DFT results

1. OH-terminated α-cristobalite SiO₂(101) with 4.9 OH nm⁻² as single silanols, reaction O-GeH3* + H2O → O-GeH2(OH)* + H2 (co-reactant's ligand exchange; following O-H* + Ge2H6 → O-GeH3* + GeH4; the grafted Ge is bonded to one O of the surface; GeH3 = germyl), 1.63 nm² cell: HSE06-D3(BJ)//r2SCAN+rVV10 (remark: r2SCAN+rVV10 missed its lab check on barriers) energy barrier relative to the adsorbed reactants 1.89 eV, E_TS relative to the separated reactants 1.20 eV, activation barrier for the reverse reaction, starting from the adsorbed products 1.80 eV